DFT results

formula, symmetry, theory, electronic density of states near the Fermi level (within about 0.4 eV) [states/eV per atom]
MgNi4Sc, F-43m, MS0, 0.724